DFT results

Task: estimate the LAK on r2SCAN geometries result for an In atom (neighbours O at 2.06, 2.06, 2.07 and 2.09 Å; nearest metal Ga at 3.28 Å; 3.86 Å from the defect) at an O vacancy (charge +1; the missing O was bonded to 3 In; nearest metals In at 2.1 Å, In at 2.3 Å, In at 2.5 Å, Ga at 3.2 Å and Zn at 3.6 Å) in amorphous InGaZnO4 with a low mass density of 4.75 g cm⁻³ (remark: not checked against measurements; a learned potential made the glass; it may ionize in a larger cell; the isotropic part lacks core polarization; this form is never the stable one in HSE06).
Answer: ¹¹⁵In isotropic hyperfine coupling constant 241 MHz, principal ¹¹⁵In hyperfine coupling constant of least magnitude 240 MHz, principal ¹¹⁵In hyperfine coupling constant of intermediate magnitude 241 MHz and principal value of A(¹¹⁵In) with the largest magnitude 241 MHz